{"compound": "monoclinic K5Pb2S5", "space_group": "#12", "method": "r²SCAN+rVV10", "Pb 6s partial density of states at the Fermi level per eV per Pb atom": 0.26, "Pb 6p partial density of states at the Fermi level per eV per Pb atom": 0.019, "S 3p partial density of states at the Fermi level per eV per S atom": 0.33}
{"compound": "orthorhombic Co2EuGa8", "space_group": "#55", "method": "r2SCAN meta-GGA", "Eu 5d partial density of states at the Fermi level per eV per Eu atom": 0.14, "Eu 4f partial density of states at the Fermi level per eV per Eu atom": 0.39, "Co 3d partial density of states at the Fermi level per eV per Co atom": 0.33, "Ga 4s partial density of states at the Fermi level per eV per Ga atom": 0.023, "Ga 4p partial density of states at the Fermi level per eV per Ga atom": 0.10}
{"compound": "Ti2Co2IrPtZn2", "space_group": "P-4m2", "method": "r2SCAN meta-GGA", "Ti 3d partial density of states at the Fermi level per eV per Ti atom": 0.48, "Co 3d partial density of states at the Fermi level per eV per Co atom": 0.25, "Ir 5d partial density of states at the Fermi level per eV per Ir atom": 0.27, "Pt 5d partial density of states at the Fermi level per eV per Pt atom": 0.11, "Zn 3d partial density of states at the Fermi level per eV per Zn atom": 0.010}
{"compound": "monoclinic AgSSeTeTlZr", "space_group": "#11", "method": "r²SCAN+rVV10", "Se 4p partial density of states at the Fermi level per eV per Se atom": 0.007, "S 3p partial density of states at the Fermi level per eV per S atom": 0.014}
{"compound": "orthorhombic HfNiSi", "space_group": "#62", "method": "r2SCAN meta-GGA", "Hf 5d partial density of states at the Fermi level per eV per Hf atom": 0.16, "Ni 3d partial density of states at the Fermi level per eV per Ni atom": 0.14, "Si 3p partial density of states at the Fermi level per eV per Si atom": 0.045}
{"compound": "HoCo4B", "space_group": "P6/mmm", "method": "r2SCAN meta-GGA", "Ho 5d partial density of states at the Fermi level per eV per Ho atom": 0.28, "Co 3d partial density of states at the Fermi level per eV per Co atom": 0.63, "B 2p partial density of states at the Fermi level per eV per B atom": 0.23}
{"compound": "HfWCr", "space_group": "Imma", "method": "r2SCAN meta-GGA", "Hf 5d partial density of states at the Fermi level per eV per Hf atom": 0.28, "W 5d partial density of states at the Fermi level per eV per W atom": 0.27, "Cr 3d partial density of states at the Fermi level per eV per Cr atom": 0.51}
{"compound": "monoclinic Nb2TaTi5", "space_group": "#8", "method": "r2SCAN meta-GGA", "Ti 3d partial density of states at the Fermi level per eV per Ti atom": 1.12, "Ta 5d partial density of states at the Fermi level per eV per Ta atom": 0.83, "Nb 4d partial density of states at the Fermi level per eV per Nb atom": 1.04}
{"compound": "orthorhombic PtTiZr", "space_group": "#38", "method": "r2SCAN meta-GGA", "Zr 4d partial density of states at the Fermi level per eV per Zr atom": 1.15, "Ti 3d partial density of states at the Fermi level per eV per Ti atom": 0.95, "Pt 5d partial density of states at the Fermi level per eV per Pt atom": 0.27}
{"compound": "Ba2Pd3CuSb4", "space_group": "P-4m2", "method": "r2SCAN meta-GGA", "Ba 5d partial density of states at the Fermi level per eV per Ba atom": 0.39, "Pd 4d partial density of states at the Fermi level per eV per Pd atom": 0.35, "Cu 3d partial density of states at the Fermi level per eV per Cu atom": 0.16, "Sb 5s partial density of states at the Fermi level per eV per Sb atom": 0.050, "Sb 5p partial density of states at the Fermi level per eV per Sb atom": 0.58}
{"compound": "tetragonal Cu4Mo", "space_group": "#139", "method": "r2SCAN meta-GGA", "Mo 4d partial density of states at the Fermi level per eV per Mo atom": 0.85, "Cu 3d partial density of states at the Fermi level per eV per Cu atom": 0.11}
{"compound": "tetragonal In3TiZr4", "space_group": "#139", "method": "r2SCAN meta-GGA", "Zr 4d partial density of states at the Fermi level per eV per Zr atom": 1.06, "Ti 3d partial density of states at the Fermi level per eV per Ti atom": 1.02, "In 5s partial density of states at the Fermi level per eV per In atom": 0.016, "In 5p partial density of states at the Fermi level per eV per In atom": 0.24}